{"formula": "cadmium metavanadate", "sg": "C2/m", "case": "temperature: 300", "xc": "r2SCAN", "largest eigenvalue of κ_lat (r2SCAN, phonon BTE, T = 300 K) [W/m-K]": 6.22, "lattice contribution to the thermal conductivity at 300 K (directional average, single isotope per element, r2SCAN + BTE) [W/m-K]": 3.75, "proportion of heat-carrying phonon scattering due to four-phonon interactions in an r2SCAN BTE calculation at 300 K [%]": 18.9, "mean free path above which phonons carry half of the heat at 300 K (Boltzmann transport, r²SCAN) [nm]": 7.5, "BTE-calculated LTC along the a axis at 300 K using r2SCAN [W/m-K]": 2.10, "r2SCAN lattice thermal conductivity κL in the b direction at 300 K from the phonon Boltzmann equation [W/m-K]": 6.22}
{"formula": "NbTa₂YO₆", "sg": "Cmcm", "case": "temperature: 300", "xc": "r2SCAN", "largest eigenvalue of κ_lat (r2SCAN, phonon BTE, T = 300 K) [W/m-K]": 28.14, "lattice contribution to the thermal conductivity at 300 K (directional average, single isotope per element, r2SCAN + BTE) [W/m-K]": 21.84, "proportion of heat-carrying phonon scattering due to four-phonon interactions in an r2SCAN BTE calculation at 300 K [%]": 3.1, "mean free path above which phonons carry half of the heat at 300 K (Boltzmann transport, r²SCAN) [nm]": 78.6, "BTE-calculated LTC along the a axis at 300 K using r2SCAN [W/m-K]": 27.93, "r2SCAN lattice thermal conductivity κL in the b direction at 300 K from the phonon Boltzmann equation [W/m-K]": 28.14}
{"formula": "PtZnO₃", "sg": "R3c", "case": "temperature: 300", "xc": "r2SCAN", "largest eigenvalue of κ_lat (r2SCAN, phonon BTE, T = 300 K) [W/m-K]": 18.65, "lattice contribution to the thermal conductivity at 300 K (directional average, single isotope per element, r2SCAN + BTE) [W/m-K]": 18.55, "proportion of heat-carrying phonon scattering due to four-phonon interactions in an r2SCAN BTE calculation at 300 K [%]": 7.0, "mean free path above which phonons carry half of the heat at 300 K (Boltzmann transport, r²SCAN) [nm]": 132.8, "BTE-calculated LTC along the a axis at 300 K using r2SCAN [W/m-K]": 18.15, "r2SCAN lattice thermal conductivity κL in the b direction at 300 K from the phonon Boltzmann equation [W/m-K]": 18.15}
{"formula": "MgGa2GeN4", "sg": "I-42m", "case": "temperature: 300", "xc": "r2SCAN", "largest eigenvalue of κ_lat (r2SCAN, phonon BTE, T = 300 K) [W/m-K]": 91.74, "lattice contribution to the thermal conductivity at 300 K (directional average, single isotope per element, r2SCAN + BTE) [W/m-K]": 99.40, "proportion of heat-carrying phonon scattering due to four-phonon interactions in an r2SCAN BTE calculation at 300 K [%]": 2.3, "mean free path above which phonons carry half of the heat at 300 K (Boltzmann transport, r²SCAN) [nm]": 323.9, "BTE-calculated LTC along the a axis at 300 K using r2SCAN [W/m-K]": 91.16, "r2SCAN lattice thermal conductivity κL in the b direction at 300 K from the phonon Boltzmann equation [W/m-K]": 91.16}
{"formula": "SnCdCu₂Te₃S", "sg": "Cm", "xc": "r2SCAN+rVV10", "largest eigenvalue of κ_lat (r2SCAN, phonon BTE, T = 300 K) [W/m-K]": 4.41}
{"formula": "Cd3Zn13O16", "sg": "Pmm2", "case": "temperature: 300", "xc": "r2SCAN", "largest eigenvalue of κ_lat (r2SCAN, phonon BTE, T = 300 K) [W/m-K]": 12.70, "lattice contribution to the thermal conductivity at 300 K (directional average, single isotope per element, r2SCAN + BTE) [W/m-K]": 9.30, "proportion of heat-carrying phonon scattering due to four-phonon interactions in an r2SCAN BTE calculation at 300 K [%]": 12.1, "mean free path above which phonons carry half of the heat at 300 K (Boltzmann transport, r²SCAN) [nm]": 20.1, "BTE-calculated LTC along the a axis at 300 K using r2SCAN [W/m-K]": 9.01, "r2SCAN lattice thermal conductivity κL in the b direction at 300 K from the phonon Boltzmann equation [W/m-K]": 12.70}
{"formula": "PaLuO₄", "sg": "R3̄m", "case": "temperature: 300", "xc": "r2SCAN", "largest eigenvalue of κ_lat (r2SCAN, phonon BTE, T = 300 K) [W/m-K]": 7.36, "lattice contribution to the thermal conductivity at 300 K (directional average, single isotope per element, r2SCAN + BTE) [W/m-K]": 7.20, "proportion of heat-carrying phonon scattering due to four-phonon interactions in an r2SCAN BTE calculation at 300 K [%]": 7.5, "mean free path above which phonons carry half of the heat at 300 K (Boltzmann transport, r²SCAN) [nm]": 18.4, "BTE-calculated LTC along the a axis at 300 K using r2SCAN [W/m-K]": 7.36, "r2SCAN lattice thermal conductivity κL in the b direction at 300 K from the phonon Boltzmann equation [W/m-K]": 7.36}
{"formula": "Sr3TeO6", "sg": "P21/c", "case": "temperature: 300", "xc": "r2SCAN", "largest eigenvalue of κ_lat (r2SCAN, phonon BTE, T = 300 K) [W/m-K]": 2.35, "lattice contribution to the thermal conductivity at 300 K (directional average, single isotope per element, r2SCAN + BTE) [W/m-K]": 2.10, "proportion of heat-carrying phonon scattering due to four-phonon interactions in an r2SCAN BTE calculation at 300 K [%]": 16.4, "mean free path above which phonons carry half of the heat at 300 K (Boltzmann transport, r²SCAN) [nm]": 19.4, "BTE-calculated LTC along the a axis at 300 K using r2SCAN [W/m-K]": 1.95, "r2SCAN lattice thermal conductivity κL in the b direction at 300 K from the phonon Boltzmann equation [W/m-K]": 2.01}
{"formula": "ZnAg₂O₂", "sg": "P2₁/c", "xc": "r2SCAN", "largest eigenvalue of κ_lat (r2SCAN, phonon BTE, T = 300 K) [W/m-K]": 2.86}
{"formula": "ScSbO₄", "sg": "P2/c", "xc": "r2SCAN", "largest eigenvalue of κ_lat (r2SCAN, phonon BTE, T = 300 K) [W/m-K]": 18.05, "κ_lat/α_linear (r2SCAN, 300 K) [MW/m]": 3.54}
{"formula": "ferroelectric lithium metaniobate", "sg": "R3c", "xc": "r2SCAN", "largest eigenvalue of κ_lat (r2SCAN, phonon BTE, T = 300 K) [W/m-K]": 5.52}
{"formula": "ZnBeSb₄", "sg": "P4₁", "case": "temperature: 300", "xc": "r2SCAN", "largest eigenvalue of κ_lat (r2SCAN, phonon BTE, T = 300 K) [W/m-K]": 9.86, "lattice contribution to the thermal conductivity at 300 K (directional average, single isotope per element, r2SCAN + BTE) [W/m-K]": 9.46, "proportion of heat-carrying phonon scattering due to four-phonon interactions in an r2SCAN BTE calculation at 300 K [%]": 7.8, "mean free path above which phonons carry half of the heat at 300 K (Boltzmann transport, r²SCAN) [nm]": 256.2, "BTE-calculated LTC along the a axis at 300 K using r2SCAN [W/m-K]": 9.86, "r2SCAN lattice thermal conductivity κL in the b direction at 300 K from the phonon Boltzmann equation [W/m-K]": 9.86}